Formula	Space group	Case	Functional	Remark	Result
Cu₃Al	#59	off-stoichiometric with 0.2 at% extra Cu, axes chosen so that a < b	PBEsol + transition-state theory with r2SCAN vibrations	the same calculation in r2SCAN missed its lab check on diffusion in compounds; leaves out a mechanism that could be faster; a lower path may exist	local Arrhenius slope at 300 °C, as an activation energy, of the net-transport (not tracer) diffusivity of Cu in the b direction 1.98 eV; log₁₀(D_b / cm² s⁻¹) for net Cu transport at 100 °C (non-tracer) -27.4; log₁₀(D_b / cm² s⁻¹) for net Cu transport at 300 °C (non-tracer) -18.1; log₁₀(D_b / cm² s⁻¹) for net Cu transport at 400 °C (non-tracer) -15.5
copper dialuminide (CuAl₂)	#140	exactly stoichiometric	RPBE + transition-state theory with r2SCAN vibrations	the same calculation in r2SCAN missed its lab check on diffusion in compounds; a lower path may exist	E_a of Cu net-transport diffusivity (not tracer) at 300 °C, ∥ c 1.50 eV; base-10 logarithm of the net-transport diffusion coefficient of copper along [001], as distinct from its tracer value, in cm²/s at 100 °C -20.1; base-10 logarithm of the net-transport diffusion coefficient of copper along [001], as distinct from its tracer value, in cm²/s at 300 °C -13.1; base-10 logarithm of the net-transport diffusion coefficient of copper along [001], as distinct from its tracer value, in cm²/s at 400 °C -11.2
Cu₂Al₃	#164	exactly stoichiometric	PBEsol + transition-state theory with r2SCAN vibrations	the same calculation in r2SCAN missed its lab check on diffusion in compounds; a lower path may exist	E_a of Cu net-transport diffusivity (not tracer) at 300 °C, ⊥ c 1.30 eV; log10 of the mass-transport (not tracer) diffusion coefficient of Cu in cm²/s at 100 °C in the basal plane -18.9; log10 of the mass-transport (not tracer) diffusion coefficient of Cu in cm²/s at 300 °C in the basal plane -12.9; log10 of the mass-transport (not tracer) diffusion coefficient of Cu in cm²/s at 400 °C in the basal plane -11.2
CuAl	C2/m	0.2 at.% excess Cu, cell with β = 125°	PBEsol + transition-state theory with r2SCAN vibrations	the same calculation in r2SCAN missed its lab check on diffusion in compounds; leaves out a mechanism that could be faster; a lower path may exist	local Arrhenius slope at 300 °C, as an activation energy, of the net-transport (not tracer) diffusivity of Cu in the b direction 1.80 eV; log₁₀(D_b / cm² s⁻¹) for net Cu transport at 100 °C (non-tracer) -25.3; log₁₀(D_b / cm² s⁻¹) for net Cu transport at 300 °C (non-tracer) -17.0; log₁₀(D_b / cm² s⁻¹) for net Cu transport at 400 °C (non-tracer) -14.6